{"compound": "quartz (SiO2)", "space_group": "P3_221", "system": "Pd on the Si site, most stable geometry for each charge state", "method": "HSE06", "remark": "not checked against measurements", "relaxation volume (charge +1, Fermi level at the valence band top) [Å³]": -3.8, "relaxation volume (charge +1, Fermi level at the conduction band bottom) [Å³]": 13.1}
{"compound": "pristine Ru(0001)", "system": "reaction [C2F3O2]* + Ru(EtCp)2 → EtCp* + [C2F3O2]Ru(EtCp)* (Ru(EtCp)2 = bis(ethylcyclopentadienyl)ruthenium) at a full inhibitor layer of CF3COOH (bound by CF3COOH → C2O2F3* + ½ H2; 6.3 per nm²), 1.57 nm² supercell, gas pressure 10 Pa", "method": "transition-state theory on optB88-vdW//r2SCAN+rVV10", "remark": "not checked against measurements; a structure isn't fully relaxed; a surface atom is drawn up, over an unknown barrier; from a constrained structure, not a true saddle; its electronic state is in doubt; with estimated vibrations", "log10 of the rate constant of the reaction from the adsorbed state in s⁻¹ (250 °C)": -76.4}
{"compound": "a-TiO2 with a surface OH coverage of 4.1 per nm²", "system": "reaction MoOF4 → MoOF3* + F*, 1.46 nm² supercell, gas pressure 10 Pa", "method": "transition-state theory on r2SCAN+rVV10", "remark": "this method missed its lab check on sticking probabilities; a lower path may exist; one patch of a glass that a learned potential made; the product can fall back, so it assumes a further step that takes 1 s; with estimated vibrations", "log10 of the net rate per site in s⁻¹, ignoring competing reactions (150 °C)": -0.2, "log10 of the net rate per site in s⁻¹, ignoring competing reactions (250 °C)": -0.9, "log10 of the net rate per site in s⁻¹, ignoring competing reactions (350 °C)": -3.0, "log10 of the net rate per site in s⁻¹, ignoring competing reactions (450 °C)": -4.5}
{"compound": "isolated Cu adatom on clean β-Si3N4(0001)", "system": "without surface reaction", "method": "PBEsol", "remark": "the same calculation in r2SCAN+rVV10 missed its lab check; the surface is metastable, as it has a lower form", "binding energy against the free atom (positive if bound) [eV]": 3.60}